Calculated properties

r2SCAN+U run on Na4MnO4 (P-1) finished: DOS effective mass m_d* of the conduction band = 2.1 m_e, CB effective density of states at 300 K = 7.5e+19 per cm³, gap to the next-higher conduction band in the same spin channel = 0.11 eV, separation between E_c↑ and E_c↓ = 1.09 eV, effective mass of holes = 3.3 m_e, hole DOS mass m_dh = 3.2 m_e
r2SCAN+rVV10 run on NH4VO3 (Pbcm) finished: DOS effective mass m_d* of the conduction band = 7.4 m_e, CB effective density of states at 300 K = 5.1e+20 per cm³, energy distance from the lowest conduction band to the next = 0.00 eV, effective mass of holes = 3.7 m_e, hole DOS mass m_dh = 7.2 m_e, effective density of states in the valence band at 300 K = 4.8e+20 per cm³